First-principles data

compound	space group	case	method	remark	energy of formation [eV]
triclinic Y₃CuAl₃	#2	neutral copper antisite on the aluminum site (Cu_Al) (next to 3 Cu), 28-atom cell, μ_i = μ_i(pure element)	PBEsol	-	0.8
monoclinic Ge₃Si	#11	neutral missing germanium atom (v_Ge) (site 1 of 3), +2% biaxial epitaxial strain on (001), i.e. {10-10} of the hexagonal parent, 32-atom simulation cell, germanium-rich environment	r2SCAN	doubtful: it includes the strain energy of another functional's geometry	3.1
Ga4PAs2Sb	Pm	neutral Ga vacancy (next to 3 As and 1 Sb), 32-atom cell, from the pure elements	HSE06	doubtful: it includes the strain energy of another functional's geometry	3.1
orthorhombic MgPd₆Zn₅	#65	neutral magnesium antisite on the zinc site (Mg_Zn) (site 3 of 3), 36-atom cell, μ_i = μ_i(pure element)	SevenNet-l3i5 (machine-learned potential)	-	-0.4
SrIrIn2Ga2	Pmma	neutral Ir vacancy, 24-atom cell, from the pure elements	PBEsol	-	1.8
trigonal In₂Ga₄P₃Sb₃	#156	neutral missing indium atom (v_In) (next to 3 P and 1 Sb), 48-atom cell, μ_i = μ_i(pure element)	PBEsol	-	2.8
tetragonal Sr₃AsClBr₂	#123	neutral chlorine antisite on the bromine site (Cl_Br), 28-atom cell, μ_i = μ_i(pure element)	r2SCAN	-	-0.4
MgS	Pmmn	neutral S vacancy (site 1 of 2), 72-atom cell, S-rich	PBEsol	-	4.2